La2Pd4Sn3Si (P-4m2) by DFT-r2SCAN (remark: metallic, and in good metals electrons carry most of the heat) → ratio of bulk to shear moduli (K/G) 6.09, sound velocity vT (shear mode) 1.44 km/s, Debye sound velocity vD 1.63 km/s, Debye temperature 174 K, κ_min 0.49 W/mK
Hf4AuC2Sb (P-6m2) by DFT-r2SCAN → ratio of bulk to shear moduli (K/G) 3.02
YVO3 (P21/c) by r2SCAN+U → ratio of bulk to shear moduli (K/G) 2.10, speed of sound (longitudinal) 7.66 km/s, sound velocity vT (shear mode) 4.13 km/s, Debye sound velocity vD 4.61 km/s, Debye temperature 613 K, κ_min 1.8 W/mK
HoVO3 (P21/c) by r2SCAN+U → ratio of bulk to shear moduli (K/G) 2.13, speed of sound (longitudinal) 6.49 km/s, sound velocity vT (shear mode) 3.49 km/s, Debye sound velocity vD 3.90 km/s, Debye temperature 520 K, κ_min 1.5 W/mK
Ta2CrCo3 (R-3m) by DFT-r2SCAN → ratio of bulk to shear moduli (K/G) 2.37
La2ScAgO (P4/mmm) by DFT-r2SCAN (remark: metallic, and in good metals electrons carry most of the heat) → ratio of bulk to shear moduli (K/G) 2.52, speed of sound (longitudinal) 4.07 km/s, sound velocity vT (shear mode) 2.07 km/s, Debye sound velocity vD 2.32 km/s, Debye temperature 242 K, κ_min 0.56 W/mK
BaNiPdGe2 (I-4m2) by DFT-r2SCAN → ratio of bulk to shear moduli (K/G) 2.98, speed of sound (longitudinal) 3.40 km/s, sound velocity vT (shear mode) 1.64 km/s, Debye sound velocity vD 1.84 km/s